First-principles data

GaPSe2S2 (P222) by r2SCAN and r2SCAN+rVV10 → static dielectric constant 6.2
Ca6N2Se3 (R-3c) by r2SCAN → static dielectric constant 14.7
InSbSe (Cm) by r2SCAN and r2SCAN+rVV10 → static dielectric constant 9.7
cubic perovskite LaGaO3 by r2SCAN → static dielectric constant 89.9 [measured: LaGaO3 (distorted perovskite, Pnma): static permittivity 25]
YInTeO6 (P312) by r2SCAN → static dielectric constant 11.9
Ba2Cu2S3 (C2/m) by r2SCAN and r2SCAN+rVV10 → static dielectric constant 11.0
Ca2CoWO6 (R3) by r2SCAN+U and HSE06 → static dielectric constant 26.1
SrC2O2N2 (R3c) by r2SCAN → static dielectric constant 8.9